Ir (Fm-3m), cleavage on the (110) plane, with a stepped cut in a cell of 2.72 × 7.69 Å | PBEsol on rescaled r2SCAN geometries (remark: not checked against measurements; may be of another magnetic state) | relaxed cleavage energy (sum over both faces, most stable structure found in r2SCAN): 6.60 J/m^2
a-In-Ga-O (cation ratio In:Ga = 1:1), 36 In atoms, sample 5, generated by quenching, no defect introduced | r2SCAN meta-GGA (remark: such values missed their lab check, which had only other elements; a learned potential made the glass) | mean absolute ¹¹⁵In quadrupolar coupling constant C_Q over all sites: 193 MHz | magnitude of the ¹¹⁵In quadrupole coupling constant C_Q averaged over the 20 atoms with 5 O nearest neighbors: 193 MHz | magnitude of the ¹¹⁵In quadrupole coupling constant C_Q averaged over the 15 atoms with 6 O nearest neighbors: 191 MHz
an O vacancy near the interface of SiO2 on the polar faces of Al0.25Ga0.75N, 5.8 Å into the amorphous SiO2 from interface 2, the N face, (000-1), of Al0.25Ga0.75N against SiO2, at a site bonded to 2 Si | HSE06 hybrid DFT (remark: one site in one model) | net spin magnetic moment in charge state +2: 0.00 Bohr magnetons | shortest distance between Si atoms on opposite sides of the vacancy, charge state +2: 4.74 Å
β-Si3N4(10-10) with 4.5 NH2 and 4.5 NH per nm², etch step (*N)3Si(NH2) + HF(g) + H2O(g) → (*N)3SiF + H2O(g) + NH3(g) (HF replacing NH2, with H2O as the proton's relay), 1.32 nm² cell | r2SCAN+rVV10 (remark: not checked against measurements) | ΔE (separated reactants → separated products): -0.97 eV | E(separated products) − E(separated reactants) at the best site found: -1.13 eV | energy change on forming the adsorbed products from the separated reactants: -2.05 eV